Calculated properties

[MACE-MPA-0 (machine-learned potential)] Fe₂SnPb in #187: formation energy from the elements = 0.19 eV atom⁻¹
[TPSS] Au₃In₄Sn₂ in #156: calculated energy gap = 0.00 eV
[LDA] CuAu-ordered AlGaN₂: lowest zone-centre optic mode frequency (negative when imaginary) = 256.4 cm⁻¹
[RPBE] rock-salt HfN in Fm-3m, -1% uniaxial strain along [001]: D(E) averaged from about 0.2 eV below to about 0.2 eV above E_F = 0.312 states/eV per atom, Fermi velocity averaged over the Fermi surface = 10.68 10⁵ m/s, strain energy E_s = 1.734 meV per atom, uniaxial stress (+ tensile, − compressive) = -4.788 GPa
[PBE] PbB2GeO6 in R-3: calculated min. direct gap = 3.957 eV
[PBEsol] PdCoGaAl in P4mm, at 6 GPa: D(E) averaged from about 0.2 eV below to about 0.2 eV above E_F = 0.456 states/eV per atom, Fermi velocity averaged over the Fermi surface = 5.195 10⁵ m/s, spin polarization around the Fermi energy = 13.98 %, maximum spin magnetic moment on a single atom = 0.450 μB
[rVV10] CdB₂ZrO₆ in #148: m_e* = 0.64 mₑ
[PBEsol] HfTiNbWN₄ in #10: average of the 6 shortest interatomic distances from the W site = 2.209 Å
[r2SCANh] RbY₂CuS₄ in #63, lattice parameters set to KY₂CuS₄ values: calculated min. direct gap = 1.890 eV
[LDA+U] CaMnO3 in Pm-3m, at 2.5 GPa: magnetization M = 0.00 μ_B/atom
[PET-MAD-S 1.6+D3(BJ) (machine-learned potential)] InB₃N₂P₂ in #11: cell volume per atom = 14.0 Å^3/atom
[PET-MAD-S 1.6 (machine-learned potential)] YAl₂N₃ in #164: cell volume per atom = 10.3 Å^3/atom